Computed values

Cu2MnIn (Fm-3m) (transition: Curie) was studied in PBE force theorem, where its Curie–Weiss temperature from the magnetic force theorem equals 713 K, its width of the magnon spectrum from force-theorem calculations equals 127 meV and its spin-wave stiffness constant (magnetic force theorem) equals 202 meV Å².
Within r²SCAN, YPtAl2 (Cmcm) is found to have a volume per atom of 19.0 A^3/atom.
Within r²SCAN+rVV10, bismuth cadmium vanadium oxide (BiCd2VO6) (#36) is found to have a compression modulus of 109 GPa.
lead bismuth iron sulfide (PbBiFeS4) (#44) was studied in a learned potential, on a structure that the potential relaxed and DFT didn't, where its V_MLIP (MLIP-relaxed geometry, not DFT-relaxed) equals 23.35 A^3/atom, its MLIP formation energy (MLIP-relaxed structure, no DFT relaxation) equals -0.341 eV atom⁻¹ and its machine-learned force field energy above the hull of competing phases (MLFF-optimised geometry, not optimised by DFT) equals 136 meV/atom.